{"compound": "anti-Ruddlesden-Popper Ba4Bi2O", "method": "r2SCAN+rVV10", "second-order elastic constant C11 [GPa]": 73.8, "second-order elastic constant C12 [GPa]": 21.4, "second-order elastic constant C13 [GPa]": 21.1, "second-order elastic constant C33 [GPa]": 61.4, "second-order elastic constant C44 [GPa]": 18.5, "second-order elastic constant C66 [GPa]": 26.5}
{"compound": "Co2CrRh", "space_group": "I-4m2, #119", "method": "r2SCAN", "C_abs/V of a small sphere in water (400–700 nm) [μm²/μm³]": 9.5, "C_abs/V of a small sphere in water (700–1350 nm) [μm²/μm³]": 3.4}
{"compound": "Au2Pd3Sn", "space_group": "Cmmm, #65", "method": "r2SCAN", "occupation n_5p per Sn atom": 2.6, "centroid of the occupied Sn 5p PDOS (EF = 0) [eV]": -4.37}
{"compound": "Ag2Au3", "space_group": "I4/mmm, #139", "method": "r2SCAN", "λ at the reflectance dip [nm]": 460, "R_min at the reflectivity dip [%]": 37}
{"compound": "DyAgSe2", "space_group": "P212121", "method": "r2SCAN", "average net Bader charge per Ag atom [e]": 0.33, "average net Bader charge per Dy atom [e]": 1.89, "average net Bader charge per Se atom [e]": -1.11}
{"compound": "Al11CaNb", "space_group": "C2/m, #12", "method": "r2SCAN", "second-order elastic constant C46 [GPa]": 4.2}
{"compound": "BaPd2Zn", "space_group": "R-3m, #166", "method": "r2SCAN", "nearest-neighbour Pd–Zn distance [Å]": 2.61, "nearest-neighbour Ba–Pd distance [Å]": 3.21}
{"compound": "GeNi5Sb", "space_group": "P4/mmm, #123", "method": "r2SCAN", "occupation n_5s per Sb atom": 1.6, "centroid of the occupied Sb 5s PDOS (EF = 0) [eV]": -10.67, "occupation n_5p per Sb atom": 3.6, "centroid of the occupied Sb 5p PDOS (EF = 0) [eV]": -4.49}
{"compound": "CsGeBr2F", "space_group": "Cm", "method": "HSE06", "calculated energy band gap [eV]": 2.60}
{"compound": "CoFe2Ga2IrTi2", "space_group": "P-4m2, #115", "method": "r2SCAN", "magnetic moment [Bohr magnetons per atom]": 0.00}
{"compound": "CoFe4Ga", "space_group": "P4/mmm, #123", "method": "r2SCAN", "saturation magnetization [T]": 1.99, "spin polarization at the Fermi level [%]": -43}
{"compound": "P2S3Sc6", "space_group": "C2/m, #12", "method": "r2SCAN", "C_abs/V of a small sphere in water (400–700 nm) [μm²/μm³]": 28, "C_abs/V of a small sphere in water (700–1350 nm) [μm²/μm³]": 7.7}
{"compound": "ScNi9Sb2", "space_group": "P4/mmm", "method": "r2SCAN", "g(EF) [per eV per atom]": 0.36}
{"compound": "GeSe2", "space_group": "Ibam, #72", "method": "r2SCAN+rVV10", "occupation n_4s per Ge atom": 1.3, "Ge 4s-band center vs. VBM (occupied states) [eV]": -9.21, "occupation n_4p per Ge atom": 2.2, "occupation n_4p per Se atom": 4.4, "Se 4p-band center vs. VBM (occupied states) [eV]": -2.11}
{"compound": "GaScSi", "space_group": "C2/m, #12", "method": "r2SCAN", "Im ε_inter at ħω = 3 eV": 18, "Im ε_inter at ħω = 5 eV": 12}
{"compound": "Mg5AgIn2Ga2", "space_group": "P4/mbm", "method": "r2SCAN", "λ at the reflectance dip [nm]": 430, "R_min at the reflectivity dip [%]": 74}